Computed values

amorphous SiO2 with 4.1 OH per nm², Nb atom (bonded to 5 Cl, and to O of the surface) of intact adsorbed NbCl5, coverage 0.69 per nm² by HSE06 ΔSCF on r2SCAN+rVV10 geometries (remark: not checked against measurements; one small patch, and a learned potential made the glass; the surface is metastable, as it has a lower form; less sure for a transition metal in a compound) => XPS chemical shift of Nb 3d5/2 vs. Nb bonded to 5 Cl in NbCl5(g) -0.86 eV
bare RuAl(110), Nb atom (bonded to 5 Cl, and to Al of the surface) of intact adsorbed NbCl5, coverage 1.00 per nm² by PBEsol ΔSCF on r2SCAN+rVV10 geometries (remark: not checked against measurements; at best metastable, as a reacted form is lower; less sure for a transition metal in a compound) => E_B(Nb 3d5/2) + Φ(adsorbate-free surface) − E_B(Nb 3d5/2 of Nb bonded to 5 Cl in gas-phase NbCl5) -4.86 eV
bare (0001) surface of α-Al2O3, Nb atom (in Cl4Nb; bonded to 4 Cl, and to 3 O of the surface) of reacted NbCl5 (split into Cl4Nb (on Al and O) and Cl (on Al)), areal coverage of 0.73 per square nanometer by PBEsol ΔSCF on r2SCAN+rVV10 geometries (remark: not checked against measurements; other products may be lower; less sure, as electrons probably drifted into a level that the hole pulls down; less sure for a transition metal in a compound) => XPS chemical shift of Nb 3d5/2 vs. Nb bonded to 5 Cl in NbCl5(g) -1.94 eV
gaseous pentakis(dimethylamido)niobium (Nb(NMe2)5), Nb atom (bonded to 5 N), isolated molecule by HSE06 ΔSCF on r2SCAN+rVV10 geometries (remark: its lab check passed, but lacked some of these elements; less sure for a transition metal in a compound) => XPS chemical shift of Nb 3d5/2 vs. Nb bonded to 5 Cl in NbCl5(g) -4.57 eV
pristine rhodium (111) substrate, Nb atom (bonded to 5 Cl, and to 3 Rh of the surface) of intact adsorbed NbCl5, areal coverage of 1.01 per square nanometer by RPBE ΔSCF on r2SCAN+rVV10 geometries (remark: not checked against measurements; at best metastable, as a reacted form is lower; less sure for a transition metal in a compound) => E_B(Nb 3d5/2) + Φ(adsorbate-free surface) − E_B(Nb 3d5/2 of Nb bonded to 5 Cl in gas-phase NbCl5) -4.78 eV
gaseous pentaethoxoniobium (Nb(OEt)5), Nb atom (bonded to 5 O), isolated gas-phase molecule by PBEsol ΔSCF on r2SCAN+rVV10 geometries (remark: its lab check passed, but lacked some of these elements; less sure for a transition metal in a compound) => XPS chemical shift of Nb 3d5/2 vs. Nb bonded to 5 Cl in NbCl5(g) -2.55 eV
Si(100)-p(2×2) (clean, buckled dimers), Nb atom (in Cl2Nb; bonded to 2 Cl, and to 3 Si of the surface) of reacted NbCl5 (split into Cl2Nb (on Si) and 3 × Cl (on Si)), areal coverage of 0.85 per square nanometer by HSE06 ΔSCF on r2SCAN+rVV10 geometries (remark: not checked against measurements; other products may be lower; less sure, as electrons probably drifted into a level that the hole pulls down; less sure for a transition metal in a compound) => XPS chemical shift of Nb 3d5/2 vs. Nb bonded to 5 Cl in NbCl5(g) -5.29 eV